In experiments on ZnS (phase not stated), the hole mass is 0.59 m_e. When 8H-ZnS is calculated with DFT (r2SCAN), the hole effective mass m_h* harmonically averaged over directions is 0.440 m_0.
We ran DFT-PBE on AlFeBi2O6 (No. 146) (+1.6% biaxial strain in the (11-20) plane) (remark: doubtful) and found that its hole effective mass m_h* harmonically averaged over directions is 2.994 m_0.
When TaSbO5 (No. 107) is calculated with AM05 (remark: doubtful), the hole effective mass m_h* harmonically averaged over directions is 1.477 m_0.
We ran DFT-PBEsol on YSc2InN4 (Pmmm) (+2% biaxial strain in the (100) plane) and found that its hole effective mass m_h* harmonically averaged over directions is 0.548 m_0, its strain energy is 11.90 meV per atom and its average in-plane stress (σ_xx + σ_yy)/2 (tensile > 0) is 7.696 GPa.
In the lab, unstrained TiMnO3 (R-3) shows an ordered moment of 4.6 μB (for Mn, neutron diffraction). We ran DFT-PBEsol on TiMnO3-I (+2% uniaxial strain along [0001]) and found that its hole effective mass m_h* harmonically averaged over directions is 2.184 m_0, its maximum spin magnetic moment on a single atom is 4.149 μ_B, its strain energy is 2.291 meV per atom and its uniaxial normal stress (compression negative) is 3.745 GPa.
We ran PBE+D3(BJ) on AlB7As8 (No. 44) and found that its hole effective mass m_h* harmonically averaged over directions is 0.699 m_0.
We ran vdW-DF-cx on ZnGeO2 (No. 36) and found that its hole effective mass m_h* harmonically averaged over directions is 0.604 m_0.
We ran DFT-PBEsol on Hg2MgS3 (No. 31) (remark: doubtful: the gap is so narrow that the bands may be inverted) and found that its hole effective mass m_h* harmonically averaged over directions is 0.422 m_0.
When SnHfZn2O6 (No. 146) (+1.5% shear strain between [0001] and [11-20]) is calculated with AM05 (remark: doubtful), the hole effective mass m_h* harmonically averaged over directions is 4.849 m_0.
When GaInN2 (No. 156) (+1.5% biaxial strain in the (11-20) plane) is calculated with DFT (r2SCAN), the hole effective mass m_h* harmonically averaged over directions is 0.194 m_0, the strain energy is 5.529 meV per atom and the average in-plane stress (σ_xx + σ_yy)/2 (tensile > 0) is 4.511 GPa.
When SnPbLa2O6 (No. 148) is calculated with DFT-PBEsol, the hole effective mass m_h* harmonically averaged over directions is 1.978 m_0.
When CdI2-type MgI2 (P-3m1) (+2.4% biaxial strain in the (0001) plane, other dimensions held) is calculated with DFT (LDA), the hole effective mass m_h* harmonically averaged over directions is 0.609 m_0.
When PdBa4O6 (No. 167) (+1.6% biaxial strain in the (10-10) plane) is calculated with DFT-PBE, the hole effective mass m_h* harmonically averaged over directions is 1.435 m_0, the strain energy is 3.433 meV per atom and the average in-plane stress (σ_xx + σ_yy)/2 (tensile > 0) is 2.057 GPa.
We ran LAK on Cd4Si3GeN8 (P1) (on the lattice of Zn4Si3GeN8) and found that its hole effective mass m_h* harmonically averaged over directions is 1.065 m_0.
When AlGa2BN4 (No. 8) is calculated with r2SCAN+rVV10, the hole effective mass m_h* harmonically averaged over directions is 0.611 m_0.
When Cr2MoSi6 (No. 21) (+1% biaxial strain in the (001) plane) is calculated with DFT-PBE (remark: doubtful: the gap is so narrow that the bands may be inverted), the hole effective mass m_h* harmonically averaged over directions is 0.748 m_0.